{"formula": "Li4PH", "sg": "#88", "case": "(001) face, 9.0 Å slab", "xc": "HSE06@PBE", "CBM depth below vacuum [eV]": 1.66}
{"formula": "PbFCl-type SrFBr", "case": "(100) face, 4.2 Å slab", "xc": "revPBE", "CBM depth below vacuum [eV]": 2.02}
{"formula": "GeSi2C2Sn", "sg": "#156", "case": "(11-20) face, 5.2 Å slab", "xc": "PBE", "CBM depth below vacuum [eV]": 4.33}
{"formula": "RbKGeF6", "sg": "#156", "case": "(11-20) face, 8.8 Å slab", "xc": "HSE06@PBE", "CBM depth below vacuum [eV]": 2.31}
{"formula": "GaS", "case": "neutral S vacancy in a sheet, 36-atom cell", "xc": "PBE+D3", "CBM depth below vacuum [eV]": 4.80}
{"formula": "AuBr", "sg": "P42/ncm", "case": "sheet, 3 layers", "xc": "PBE0@PBE", "CBM depth below vacuum [eV]": 2.92}
{"formula": "KLiAu2S2", "sg": "Amm2", "case": "(010) surface, 5.9 Å film", "xc": "HSE06@PBE", "remark": "doubtful: the cells may differ in a second way, such as a distortion that only some of them made, so their differences needn't come from the stated change", "CBM depth below vacuum [eV]": 2.49}
{"formula": "MgSn2O3", "sg": "P21/m", "case": "(010) surface, 6.0 Å film", "xc": "LAK", "CBM depth below vacuum [eV]": 2.98}